Computed values

LaCa5 in P-6m2, no. 187; DFT (r2SCAN); ΔEf 0.01 eV per atom
PuCsH2Br8 in P-1, no. 2; r2SCAN+rVV10; ΔEf -1.09 eV per atom
C8H8B2F4 in P21/c, no. 14; r2SCAN+rVV10; ΔEf -0.78 eV per atom
AlCa3 in Cmcm, no. 63; DFT (r2SCAN); ΔEf -0.12 eV per atom
Zr5Mg24 in I-43m, no. 217; DFT (r2SCAN); ΔEf 0.04 eV per atom
In3Zn3Sc2 in P-6m2, no. 187; DFT (r2SCAN); ΔEf -0.29 eV per atom
Mn3LiCs4Br12 in Im-3m, no. 229; r2SCAN+U+rVV10; ΔEf -1.60 eV per atom
Sn2Sr3As4 in C2/c, no. 15; r2SCAN+rVV10; ΔEf -0.96 eV per atom
Sn2Mg2Ca in P4/nmm, no. 129; DFT (r2SCAN); ΔEf -0.40 eV per atom
AuIr3La2As4 in P-4m2, no. 115; DFT (r2SCAN); ΔEf -0.83 eV per atom
InPd3O6 in Cmmm, no. 65; DFT (r2SCAN); ΔEf -0.88 eV per atom
Sr2EuAsCl3 in P4/mmm; r2SCAN+rVV10; ΔEf -2.36 eV per atom